Within DFT-r2SCAN, Mg2Pt9W (space group P4/mmm) is found to have a magnetization M of 0.00 Bohr magnetons per atom.
Within DFT-r2SCAN, O5Pb3Ti (space group Pmmn) is found to have a magnetization M of 0.00 Bohr magnetons per atom.
Within DFT-r2SCAN, N6Sc8Zr (space group R-3) is found to have a magnetization M of 0.00 Bohr magnetons per atom.
Within DFT-r2SCAN, Sr2Ta2O7 (strontium pyrotantalate) (space group Fd-3m) is found to have a magnetization M of 0.00 Bohr magnetons per atom.
OTeZr (space group P4/nmm) was studied in HSE06+D3, where its magnetization M equals 0.00 Bohr magnetons per atom.
CsCl-type AlIr was studied in r2SCAN+rVV10, where its magnetization M equals 0.00 Bohr magnetons per atom.
Within r2SCANh, Bi7Ca12GaGe12O48 (space group R-3) is found to have a magnetization M of 0.00 Bohr magnetons per atom.
Zr7N8 (space group P-1) was studied in r2SCAN+rVV10, where its magnetization M equals 0.00 Bohr magnetons per atom.
Within r2SCAN+rVV10, Ag2CdGaSe4 (space group Pmn21) is found to have a magnetization M of 0.00 Bohr magnetons per atom.
Within DFT-r2SCAN, Rb2FeO4 (rubidium ferrate) (space group Pnma) is found to have a magnetization M of 0.00 Bohr magnetons per atom.
Within r2SCAN+U, Nd8Cr7SbO24 (space group P-1) (remark: 4f moments left out) is found to have a magnetization M of 0.07 Bohr magnetons per atom.
BSc3Tl (space group Pm-3m) was studied in DFT-PBEsol, where its magnetization M equals 0.00 Bohr magnetons per atom.
Ga3InSe4 (space group Pm) was studied in DFT-r2SCAN, where its magnetization M equals 0.00 Bohr magnetons per atom.
BiIn2La (space group P4/mmm) was studied in DFT-r2SCAN, where its magnetization M equals 0.00 Bohr magnetons per atom.
NaVO2 (space group R-3m) was studied in r2SCAN+U (remark: the magnetic order is undecided), where its magnetization M equals 0.00 Bohr magnetons per atom.
Within DFT-r2SCAN, AgCdInS3 (space group P21) is found to have a magnetization M of 0.00 Bohr magnetons per atom.
Cs2Ag2TiTe4 (space group C222) was studied in r2SCAN+rVV10, where its magnetization M equals 0.00 Bohr magnetons per atom.
Within DFT-r2SCAN, N3SnY4 (space group P63/mmc) is found to have a magnetization M of 0.00 Bohr magnetons per atom.
In2Se2Te (space group Cc) was studied in DFT-r2SCAN, where its magnetization M equals 0.00 Bohr magnetons per atom.
Co14Pt (space group P42/mnm) was studied in DFT-r2SCAN, where its magnetization M equals 1.77 Bohr magnetons per atom.
Within DFT-r2SCAN, HfNiBi (space group Pmma) is found to have a magnetization M of 0.00 Bohr magnetons per atom.
HfSTe (space group P3m1) was studied in r2SCAN+rVV10, where its magnetization M equals 0.00 Bohr magnetons per atom.
BaS2Sn (space group P21/c) was studied in DFT-r2SCAN, where its magnetization M equals 0.00 Bohr magnetons per atom.
As2InO8Sc (space group C2/m) was studied in DFT-HSE06, where its magnetization M equals 0.00 Bohr magnetons per atom.